Computed values

crystal & symmetry & system & method & result \\
\hline
2H-MoS2 & P63/mmc & - & HSE06 & theoretical band-gap energy 1.4 eV \\
InGaAsP & R3m & (10-11) surface & r²SCAN & surface energy γ 0.9 J/m^2 \\
B2MoTi & #26 & - & r²SCAN & modulus of rigidity (G) 223.8 GPa; Young modulus 528 GPa \\
Co2Gd3Ge4 & #12 & (20-3) facet & r²SCAN & E_vac − E_F 3.5 eV \\